At the PBE+D3(BJ) level, a neutral missing Se atom (VSe) (site 9 of 10) in Hf2Ta2TiSe10 (P3m1, #156) (45-atom cell, chemical potentials of the pure elements) shows a formation energy E_f of 2.7 eV.
At the PET-OMat-S (machine-learned potential) level, a neutral missing Mg atom (VMg) in spinel Mg2SiO4 (56-atom cell, chemical potentials of the pure elements) shows a formation energy E_f of 7.7 eV.